Task: estimate the r2SCAN meta-GGA result for Co2Pd (space group I4/mmm) (remark: metallic, and in good metals electrons carry most of the heat).
Answer: carrier thermal conductivity LσT at 300 K calculated with PBEsol 240 W m-1 K-1, Pugh's ratio B/G 2.13, longitudinal sound velocity 5.52 km s⁻¹, shear wave velocity 2.97 km s⁻¹, average sound velocity 3.31 km s⁻¹, Debye temperature 427 K and lower limit of lattice thermal conductivity 1.2 W m-1 K-1

Q: What does r2SCAN meta-GGA give for CaCo₂Si₂ (space group I4/mmm)?
A: The number of electrons in occupied 3d states per Co atom is 8.1, the occupied Co 3d band centre relative to E_F is -2.03 eV, the number of electrons in occupied 3p states per Si atom is 3.2 and the occupied Si 3p band centre relative to E_F is -3.45 eV.

Q: What does r2SCAN meta-GGA give for Ca6CuAg5 (space group Cmmm)?
A: The bare intraband plasma frequency ħω_p is 6.25 eV, the lowest plasmon excitation energy is 10.25 eV, the plasmonic quality factor −ε_1/ε_2 at 633 nm is 1.1, the α_s (opaque sample) is 29 %, the visible light transmittance of a 10 nm film is 51 % and the spectral width of the hyperbolic regime is 0.00 eV.

Task: estimate the r2SCAN+rVV10 result for PbAuF₄ (space group P1̄).
Answer: m_e* (DOS) 4.5 mₑ, effective conduction band density of states (300 K) 2.4e+20 per cm³, energy offset of the second conduction band from the first 2.05 eV, effective mass of a hole (m*_h) 2.1 mₑ, DOS effective mass m*_DOS (holes) 2.4 mₑ and effective density of states at the valence band edge at 300 K 9.5e+19 per cm³

Task: estimate the r2SCAN meta-GGA result for NbMn2B4 (space group Immm).
Answer: number of electrons in occupied 4d states per Nb atom 4.1, occupied Nb 4d band centre relative to E_F -4.51 eV, number of electrons in occupied 3d states per Mn atom 5.7, occupied Mn 3d band centre relative to E_F -2.74 eV, number of electrons in occupied 2p states per B atom 2.6 and occupied B 2p band centre relative to E_F -5.42 eV

Task: estimate the r2SCAN+U result for NaTiO₂ (space group C2/m).
Answer: Néel point 35 K, MFA critical temperature T_c 70 K and θ_CW -64 K

Q: What does r2SCAN meta-GGA give for Au5GaSb (space group P4/mmm)?
A: The bare intraband plasma frequency ħω_p is 6.17 eV, the minimum unscreened plasma energy over polarizations is 5.58 eV, the plasmonic quality factor −ε_1/ε_2 at 633 nm is 1.2, the α_s (opaque sample) is 24 %, the visible light transmittance of a 10 nm film is 27 % and the spectral width of the hyperbolic regime is 0.00 eV.

Q: What does r2SCAN meta-GGA give for La₃In₄Si (space group I4/mcm)?
A: The spectral width of the hyperbolic regime is 0.00 eV and the mean imaginary part of the interband dielectric function from 800 to 2500 nm is 41.

Q: What does r2SCAN meta-GGA give for TaPdGa (space group I4mm)?
A: The bare intraband plasma frequency ħω_p is 4.45 eV, the minimum unscreened plasma energy over polarizations is 3.89 eV, the lowest plasmon excitation energy is 17.32 eV, the interband absorption onset energy is 0.46 eV, the α_s (opaque sample) is 45 % and the visible light transmittance of a 10 nm film is 21 %.

Task: estimate the r2SCAN meta-GGA result for Ti₄Fe₂In₅ (space group P2/m) (remark: metallic, and in good metals electrons carry most of the heat).
Answer: Pugh's ratio B/G 1.58, longitudinal sound velocity 4.86 km s⁻¹, shear wave velocity 2.85 km s⁻¹, average sound velocity 3.15 km s⁻¹, Debye temperature 357 K and lower limit of lattice thermal conductivity 0.85 W m-1 K-1

Q: What does r2SCAN meta-GGA give for Sc₄Ir₃Zn (space group I4/mmm)?
A: The average volume of scandium atoms by Bader partitioning is 10.0 Å³, the average volume of iridium atoms by Bader partitioning is 25.8 Å³ and the average volume of zinc atoms by Bader partitioning is 18.0 Å³.

Q: What does r2SCAN meta-GGA give for Nb₃CrMn₂ (space group P4/mmm)?
A: The average volume of niobium atoms by Bader partitioning is 14.8 Å³, the average volume of chromium atoms by Bader partitioning is 13.7 Å³ and the average volume of manganese atoms by Bader partitioning is 14.4 Å³.

Q: What does r2SCAN meta-GGA give for NiCu₂ (space group Cm)?
A: The formation energy from the elements is 0.0 eV per atom.

Task: estimate the r2SCAN meta-GGA result for CoRhAs₆ (space group C2/m).
Answer: DOS at the Fermi level 0.005 per eV per atom

Task: estimate the r2SCAN meta-GGA result for Lu5Sn3O (space group P63/mcm).
Answer: number of electrons in occupied 5p states per Sn atom 3.1, occupied Sn 5p band centre relative to E_F -2.54 eV, number of electrons in occupied 2p states per O atom 4.9 and occupied O 2p band centre relative to E_F -5.78 eV

Task: estimate the r2SCAN meta-GGA result for the Mössbauer hyperfine parameters of 119Sn in La₅Ir₄Sn₁₀ (space group P4/mbm).
Answer: mean isomer shift δ with respect to CaSnO₃ or SnO₂ 1.90 mm/s